Simulation summary

bare TiN(100) substrate compared with an amorphous Si₃N₄ substrate exposing 4.3 NH₂ and 4.3 NH sites per nm², initial uptake of (1-ethyl-1,4-cyclohexadiene)(ethylbenzene)ruthenium after the inhibitor trimethoxy(propyl)silane (100 Pa; a layer with a one-molecule gap in each cell wherever it stays), under 10 Pa of precursor; transition-state theory on optB88-vdW//r2SCAN+rVV10 (no better than guessing on published processes) (remark: r2SCAN+rVV10 missed its lab check on sticking probabilities; first steps on ideal surfaces, not a film's selectivity; one patch of a glass that a learned potential made; the limits are for a further step that takes 1 s or no time; the slab has a lower form; this approach missed its lab check on selectivity); lower-bound log₁₀ uptake-rate ratio, TiN(100)/Si₃N₄, at 150 °C 8.1; lower-bound log₁₀ uptake-rate ratio, TiN(100)/Si₃N₄, at 250 °C 5.0; lower-bound log₁₀ uptake-rate ratio, TiN(100)/Si₃N₄, at 350 °C 4.4; upper limit of log10 of the uptake rate on TiN(100) over that on Si₃N₄ at 150 °C 14.7; upper limit of log10 of the uptake rate on TiN(100) over that on Si₃N₄ at 250 °C 8.8; upper limit of log10 of the uptake rate on TiN(100) over that on Si₃N₄ at 350 °C 6.5